First-principles data

Q: What does r²SCAN ΔSCF on r²SCAN+rVV10 geometries give for a surface O atom (bonded to Si, and to Sn of the adsorbate; 0.4 Å below the adsorbate-free surface's top heavy atom) beside the adsorbed product of the step O-H* + Sn(tBu)(NMe2)3 → O-Sn(tBu)(NMe2)2* + HNMe2 on SiO2(101) (α-cristobalite, single SiOH: 4.9 nm⁻²) (coverage 0.61 per nm²) (remark: its lab check passed, but had no case like this; the product may have lower forms)?
A: The O 1s binding energy (referenced to the vacuum level of the adsorbate-free surface, calibrated to one measured line) is 536.79 eV, the O 1s relative binding energy (substrate line set to zero) is -1.18 eV, the initial-state O 1s chemical shift referenced to the substrate signal is -0.50 eV and the final-state relaxation term in BE(O 1s) − BE(substrate O 1s) is -0.68 eV.

Q: What does HSE06 ΔSCF on r²SCAN+rVV10 geometries give for an O atom (in H2O2Zr; bonded to H and Zr, and to Hf of the surface) of the adsorbed product of the step O-H* + O-Zr(OH)3* → (O)2Zr(OH)2* + H2O (earlier: ZrCl4 binds at O-H and loses Cl as HCl, then H2O replaces the grafted group's Cl with OH, releasing HCl (three times)) on hydroxyl-covered monoclinic HfO2(-111) with OH densities of 2.3 nm⁻² (terminal) and 2.3 nm⁻² (bridging) (coverage 0.76 per nm²) (remark: its lab check passed, but had no case like this; the product may have lower forms)?
A: The O 1s binding energy (referenced to the vacuum level of the adsorbate-free surface, calibrated to one measured line) is 537.23 eV and the O 1s relative binding energy (substrate line set to zero) is 2.04 eV.